CuNiSb in P4/nmm; LDA (remark: doubtful: it includes the strain energy of another functional's geometry); ΔH$_f$ 0.0 eV atom⁻¹
Ba2Ca2P2O in I4/mmm; vdW-DF2; ΔH$_f$ -2.0 eV atom⁻¹
BaYTe2 in P4/mmm; MACE-MPA-0 (machine-learned potential); B$_0$ 44 GPa
BaAu$_2$Sn$_2$ in I4/mmm; PET-OMAD-S (machine-learned potential); elastic modulus C$_{44}$ 27.59 GPa; Poisson's ratio (Voigt–Reuss–Hill average) 0.330; polycrystalline longitudinal elastic wave velocity v$_l$ 3.096 km/s; shear sound speed (polycrystalline) 1.559 km/s; elastic-constant Debye temperature T$_D$ 176.4 K